I6MgNaSc [P312] | DFT-PBEsol | lowest optical-branch frequency at the BZ center (negative for an imaginary mode): 32.33 cm⁻¹ | average electronic part of the relative permittivity: 4.599 | polarization-averaged long-wavelength refractive index: 2.144 | Δn (ne − no): -0.106
CGe8Si3 [P3m1] | MACE-MPA-0 (machine-learned potential) | lowest optical-branch frequency at the BZ center (negative for an imaginary mode): 42.22 cm⁻¹
Cu8W [I4/mmm] | DFT-PBEsol | lowest optical-branch frequency at the BZ center (negative for an imaginary mode): -62.43 cm⁻¹
CaPTeY [R3m] | SG4 | lowest optical-branch frequency at the BZ center (negative for an imaginary mode): 114.4 cm⁻¹
Br2Cl4CsOsRb [I-4m2] | DFT-r2SCAN (remark: doubtful: the run may have ended in a false, metastable or unconverged electronic or spin state) | lowest optical-branch frequency at the BZ center (negative for an imaginary mode): -146.1 cm⁻¹
GeMnS4 [C2/m] | rVV10 | lowest optical-branch frequency at the BZ center (negative for an imaginary mode): 104.1 cm⁻¹
P3SbSi2Zn2 [C2] | DFT-PBEsol | lowest optical-branch frequency at the BZ center (negative for an imaginary mode): 80.14 cm⁻¹
Fe3Ir3Pt [Cmcm] | MACE-MPA-0 (machine-learned potential) | lowest optical-branch frequency at the BZ center (negative for an imaginary mode): 53.75 cm⁻¹
Ca2CuP2Pd [P-6m2] | PET-OMAD-S (machine-learned potential) | lowest optical-branch frequency at the BZ center (negative for an imaginary mode): 82.42 cm⁻¹
CTe2 [Cmce] | HSE06+D3(BJ) | lowest optical-branch frequency at the BZ center (negative for an imaginary mode): 34.21 cm⁻¹
Hf3O2Ti [C2/m] | DFT-PBEsol | lowest optical-branch frequency at the BZ center (negative for an imaginary mode): 108.0 cm⁻¹
BaSiZn2 [Pmmn] | PET-OMat-S (machine-learned potential) | lowest optical-branch frequency at the BZ center (negative for an imaginary mode): 73.43 cm⁻¹
Pb2S7Zn5 [R3m] | DFT-PBEsol | lowest optical-branch frequency at the BZ center (negative for an imaginary mode): -30.96 cm⁻¹
AsMg6PbPd8 [P2/m] | PET-OMAD-S (machine-learned potential) | lowest optical-branch frequency at the BZ center (negative for an imaginary mode): 53.08 cm⁻¹
Mo3V2 [R-3m] | MACE-MPA-0 (machine-learned potential) | lowest optical-branch frequency at the BZ center (negative for an imaginary mode): 199.1 cm⁻¹
TiMo4Cu [F-43m] | DFT-PBEsol | lowest optical-branch frequency at the BZ center (negative for an imaginary mode): 102.5 cm⁻¹
Ca2N [R-3m] | r2SCAN+D3(BJ) | lowest optical-branch frequency at the BZ center (negative for an imaginary mode): 175.5 cm⁻¹
KRhSe2 [R-3m] | PET-OMAD-S (machine-learned potential) | lowest optical-branch frequency at the BZ center (negative for an imaginary mode): 100.9 cm⁻¹
BGaN2 [P-4m2] | optB88-vdW | lowest optical-branch frequency at the BZ center (negative for an imaginary mode): 333.8 cm⁻¹
HfS3SeZr [Pm] | SevenNet-0+D3(BJ) (machine-learned potential) | lowest optical-branch frequency at the BZ center (negative for an imaginary mode): 66.60 cm⁻¹
Nb5Pb [Cmmm] | DFT-PBEsol | lowest optical-branch frequency at the BZ center (negative for an imaginary mode): 81.09 cm⁻¹
Ba2GaNbO6 [P4/mmm], -0.8% uniaxial strain along [100] | MACE-MPA-0 (machine-learned potential) | lowest optical-branch frequency at the BZ center (negative for an imaginary mode): -83.79 cm⁻¹
As3Co4Eu [P4/mmm] | MACE-MPA-0 (machine-learned potential) | lowest optical-branch frequency at the BZ center (negative for an imaginary mode): 69.61 cm⁻¹
Co7W [Fm-3m] | DFT-PBEsol | lowest optical-branch frequency at the BZ center (negative for an imaginary mode): 93.36 cm⁻¹